First-principles data

1. TiSi2NbC4 (space group P3m1): r2SCAN lattice constant a 3.193 Å, lattice constant c 10.87 Å